Computed values

Compound  Case  Functional  Remark  Stable charge state at the VBM of amorphous InGaZn4O7 [e]  Thermodynamically stable charge state for E_F at the a-InGaZn4O7 CBM [e]
O vacancy with added N near the amorphous Al2O3/amorphous InGaZn4O7 interface  depth in a-Al2O3 = 5.2 Å, relative to interface 1  TASK  one site in one model; shallow levels aren't counted  1  -1
O vacancy near the amorphous HfO2/amorphous InGaZn4O7 interface  distance to interface 2 = 6.6 Å, in a-InGaZn4O7, nearest neighbors 1 × Ga, 1 × In, 2 × Zn  TASK  one site in one model; shallow levels aren't counted; a lower structure may be missing  2  0.00